Simulation summary

Sn6SiO8 in F-43m, #216 by TASK → computed band gap 2.54 eV
Ta3NbW2Mo2 in I4mm, #107 by GGA-PBEsol → longitudinal sound velocity v_l (polycrystalline) 4.964 km/s, polycrystalline transverse sound velocity 2.445 km/s, Debye temperature Θ_D from the average sound velocity 321.7 K
Os3As2 in P-3m1, #164, +3% shear strain between [0001] and [11-20] by HSE06 (remark: without LO-TO splitting) → ω_max(Γ) 293 cm^-1
InGaAlP3 in Pmm2, #25 by PET-OMat-S (machine-learned potential) (remark: without LO-TO splitting) → ω_max(Γ) 429 cm^-1
Sc3TiRh2 in P4mm, #99 by r2SCAN+SOC → D(E) averaged from about 0.2 eV below to about 0.2 eV above E_F 1.196 states/eV per atom
Mg2GeSe4 in Fd-3m, #227, at 4.5 GPa by r²SCAN (remark: without LO-TO splitting) → ω_max(Γ) 352 cm^-1
Sn3Ge2Si in P3m1, #156 by GGA-PBEsol → second-order elastic constant C33 111.0 GPa, second-order elastic constant C44 29.98 GPa, Poisson's ratio from the Hill-averaged bulk and shear moduli 0.249, Vickers hardness H_V from an empirical formula 5.048 GPa, longitudinal sound velocity v_l (polycrystalline) 4.375 km/s, polycrystalline transverse sound velocity 2.529 km/s
Ti2TaSi6 in C222, #21 by rSCAN → computed band gap 0.00 eV